DFT results

Within r2SCAN, the Cd–H complex (Cd_In–Hᵢ) in zinc-blende indium monophosphide (charge 0, C3v symmetry, further mode above the host's phonon bands: the 2nd highest of 2, largest on a P with 1 Cd and 3 In as neighbours) is found to have a harmonic wavenumber of 352 cm-1.
The reaction O-SbCl2* + Te(SiMe3)2 → O-SbCl(Te(SiMe3))* + SiMe3Cl (ligand swap with a co-reactant; following O-H* + SbCl3 → O-SbCl2* + HCl; the grafted Sb is bonded to one O of the surface) on α-cristobalite SiO2(101) with 4.9 single silanols per nm² (1.63 nm² cell) was studied in ωB97M-V//r2SCAN+rVV10 (remark: not checked against measurements), where its adsorption energy before reaction (negative if bound) equals -1.06 eV, its reaction energy (from the separated reactants to the separated products) equals -0.42 eV, its reaction energy (from the separated reactants to the separated products, at the best site found) equals -0.80 eV, its reaction energy (from the separated reactants to the adsorbed products, before desorption) equals -1.21 eV and its desorption energy of the gaseous product equals 0.79 eV.
Within rev-vdW-DF2, the band of the N-H stretch of hydrogen-bonded NH bonded to two B and Si (one mode per cell) at the reacting site after the step N-H* + B2H6 → N-B2H5* + H2 on NH₂/NH-terminated β-Si₃N₄(0001) (6.0 NH₂ nm⁻², 6.0 NH nm⁻²) (1.5 nm² cell) (remark: such values missed their lab check in r2SCAN+rVV10; the product may have lower forms) is found to have a harmonic wavenumber of 3034 cm-1.
An O atom (bonded to 2 In and 3 Zn at 2.07 to 2.31 Å) in amorphous In-Zn oxide (In:Zn = 1:2) (defect-free, quenched sample 4) was studied in r2SCAN (remark: such values missed their lab check; a learned potential made the glass), where its quadrupole coupling C_Q of ¹⁷O equals 2.63 MHz and its field-gradient asymmetry η equals 0.38.
Within r2SCAN, diffusion of the pair of substitutional Ru and a vacancy on Ni sites in bulk MnP-type NiSi (remark: not checked against measurements) is found to have a migration barrier of 3.01 eV.
Within r2SCAN+rVV10, a shorted metal-ferroelectric-metal structure of Pca2_1 Hf₀.₅Zr₀.₅O₂(001) with O-terminated RuO₂(100) as top and bottom electrodes (6 cation planes thick, ordered alloy, rutile RuO2 strained to fit the film, abrupt single-domain model, polarization counted from cubic fluorite, polarity named as it started, at the interface that the polarization points toward) (remark: not checked against measurements; the film distorted out of its phase; the film reconstructed here) is found to have an areal density of contacts from the film's Zr to the electrode's O of 6.3 per nm², a shortest length of contacts from the film's Zr to the electrode's O of 2.07 Å, a mean length of contacts from the film's Zr to the electrode's O of 2.26 Å, an areal density of contacts from the film's Hf to the electrode's Ru of 7.6 per nm², a shortest length of contacts from the film's Hf to the electrode's Ru of 2.71 Å and a mean length of contacts from the film's Hf to the electrode's Ru of 3.34 Å.
Within rev-vdW-DF2//r2SCAN+rVV10, the etch step CH3F(g) → CH3 (on 1 S) + F (on 1 Zn) (CH3F breaking its C-F bond) on bare ZnS(110) (zinc-blende phase) (1.22 nm² cell) (remark: not checked against measurements) is found to have an adsorption energy before reaction (negative if bound) of -0.36 eV and a reaction energy (from the separated reactants to the product) of -0.35 eV.
Within ωB97M-V/SMD//B3LYP-D4, Si–N bond cleavage in SiF₃-NHSi(CH₃)₃ (a cluster model of SiCN) by HF in aqueous solution (3 further explicit waters, etchant at 1 mol/L, associative path) (remark: this method missed its lab check; ωB97M-V's Si-N barriers are far below those from measured etch rates) is found to have a gas-phase electronic part of the Gibbs energy barrier at 25 °C of 104.2 kJ/mol, a continuum solvation part of the Gibbs energy barrier at 25 °C of -28.5 kJ/mol, a zero-point part of the Gibbs energy barrier at 25 °C of -8.3 kJ/mol, a thermal enthalpy part of the Gibbs energy barrier at 25 °C of -0.7 kJ/mol and an entropic (-TΔS) part of the Gibbs energy barrier at 25 °C of 0.1 kJ/mol.